DFT results

At the r2SCAN level, AgGaI4 (space group Cmcm) shows a magnetic moment of 0.00 μB per atom.
According to r2SCAN, SrSbI (space group P4/nmm) has a magnetic moment of 0.00 μB per atom.